{"formula": "ScCu3P2", "sg": "P-3m1", "xc": "r²SCAN", "formation energy from the elements [eV per atom]": -0.6}
{"formula": "Cs2LaBiTe4", "sg": "No. 166", "xc": "HSE06+D3", "formation energy from the elements [eV per atom]": -1.2}
{"formula": "LiCa2Ag", "sg": "No. 225", "xc": "r²SCAN", "formation energy from the elements [eV per atom]": -0.1}
{"formula": "UIr", "sg": "No. 199", "xc": "r²SCAN", "formation energy from the elements [eV per atom]": -0.6}
{"formula": "Pr3Sm2Au4", "sg": "No. 193", "xc": "r²SCAN", "formation energy from the elements [eV per atom]": -0.7}
{"formula": "Mn5Fe2O8", "sg": "No. 119", "xc": "r²SCAN+U", "formation energy from the elements [eV per atom]": -1.8}
{"formula": "Zn7Ga11Sn7P25", "sg": "No. 1", "xc": "r²SCAN", "formation energy from the elements [eV per atom]": -0.4}
{"formula": "CuRhTeSe3", "sg": "No. 4", "xc": "r²SCAN", "formation energy from the elements [eV per atom]": -0.3}
{"formula": "NaLi2AlF6", "sg": "R3", "xc": "r²SCAN+rVV10", "formation energy from the elements [eV per atom]": -3.5}
{"formula": "Mn2Ag15O3", "sg": "Cm", "xc": "r²SCAN", "formation energy from the elements [eV per atom]": -0.5}
{"formula": "CuPtF6", "sg": "P-1", "xc": "GGA-PBE", "formation energy from the elements [eV per atom]": -1.4}
{"formula": "MnRhSn4", "sg": "No. 97", "xc": "r²SCAN", "formation energy from the elements [eV per atom]": -0.2}
{"formula": "LaB2", "sg": "No. 191", "xc": "r²SCAN", "formation energy from the elements [eV per atom]": -0.3}
{"formula": "CdThV2O8", "sg": "No. 119", "xc": "r²SCAN+rVV10", "formation energy from the elements [eV per atom]": -2.8}
{"formula": "LiCa3N5", "sg": "No. 160", "case": "spin polarization neglected", "xc": "GGA-PBE", "formation energy from the elements [eV per atom]": -0.5}
{"formula": "Ag2Te2S5", "sg": "No. 1", "case": "spin polarization neglected", "xc": "GGA-PBE", "formation energy from the elements [eV per atom]": 0.0}
{"formula": "6H-Ba3FeRu2O9", "xc": "r²SCAN", "formation energy from the elements [eV per atom]": -2.2}
{"formula": "SBr4Cl2", "sg": "No. 1", "xc": "r²SCAN+rVV10", "formation energy from the elements [eV per atom]": -0.1}
{"formula": "Mn4NI5", "sg": "I-4", "xc": "r²SCAN+U", "formation energy from the elements [eV per atom]": -0.6}
{"formula": "FeCoIr2", "sg": "No. 225", "xc": "r²SCAN", "formation energy from the elements [eV per atom]": 0.0}
{"formula": "SrAl2SiN4", "sg": "No. 7", "xc": "r²SCAN", "formation energy from the elements [eV per atom]": -1.2}
{"formula": "SiB4CO6", "sg": "F-43m", "xc": "r²SCAN", "formation energy from the elements [eV per atom]": -2.1}
{"formula": "Ba2MgF6", "sg": "No. 87", "xc": "r²SCAN0", "formation energy from the elements [eV per atom]": -4.1}
{"formula": "Ca9Ag4Si5", "sg": "No. 123", "xc": "r²SCAN", "formation energy from the elements [eV per atom]": -0.3}